Calculated properties

Crystal  Space group  Case  Theory  Remark  Result
Ca2Ta2O7  Cmc21  holes  r2SCAN with spin–orbit coupling  -  Seebeck coefficient at 900 K (doping 1e+18 per cm³) 812 μV/K; Seebeck coefficient at 900 K (doping 1e+19 per cm³) 614 μV/K; Seebeck coefficient at 900 K (doping 1e+20 per cm³) 416 μV/K; Seebeck coefficient at 900 K (doping 1e+21 per cm³) 223 μV/K
LaAlO3  Cmcm  -  r2SCAN  -  strongest infrared line 810 cm-1; strongest infrared line's intensity 398 km/mol; total infrared intensity 3670 km/mol; highest polar longitudinal frequency 904 cm-1
HoBi2O4Br  P4/mmm, tetragonal  n-type carriers  r2SCAN with spin–orbit coupling  -  Seebeck coefficient at 300 K (doping 1e+18 per cm³) -340 μV/K; Seebeck coefficient at 300 K (doping 1e+19 per cm³) -158 μV/K; Seebeck coefficient at 300 K (doping 1e+20 per cm³) -45 μV/K
CuPtF6  P-1, triclinic  -  HSE06  -  electronic permittivity 2.95; refractive index 1.72; birefringence 0.048; reflectance below the gap 0.070; electronic polarisability 9.09 Å³ per formula unit
Ba5Ru2O9Br2  P6_3/mmc, hexagonal  -  r2SCAN  without LO-TO splitting  highest zone-center phonon frequency 762 cm⁻¹
YNiGe2  Cmcm, orthorhombic  -  r2SCAN  -  percent change of axes for 1 percent of volume (a) 0.43; percent change of axes for 1 percent of volume (b) 0.17; percent change of axes for 1 percent of volume (c) 0.39
Cs2Y2PaSe6  C2/m  at 300 K  r2SCAN+rVV10  -  frequency below which heat is carried (50%) 33 cm-1; frequency below which heat is carried (90%) 116 cm-1
K3U2ZrO9  P3m1, trigonal  -  r2SCAN+U  -  magnetisation 0.051 T
YBO3  R-3c  -  r2SCAN  -  isochoric specific heat at 298 K 0.550 J/(g K)
KNaSO4  P-3m1, trigonal  n-type carriers  HSE06 with spin–orbit coupling  -  highest power factor over relaxation time (300 K) 3.1 ×10¹⁰ W/(m K² s); highest power factor over relaxation time (600 K) 8.5 ×10¹⁰ W/(m K² s); highest power factor over relaxation time (900 K) 15 ×10¹⁰ W/(m K² s)
Ba3Yb2O5Te  P4/mmm  -  r2SCAN  -  energy above hull 0.0 meV/atom; cohesive energy 5.42 eV/atom; density 7.10 g/cm³; formation energy with spin-orbit coupling -3.022 eV/atom
CuAu-ordered Ga2SbAs  -  at 600 K  r2SCAN+rVV10  -  median free path (heat carriers) 92 nm; median speed (heat carriers) 2.4 km/s; median lifetime (heat carriers) 39 ps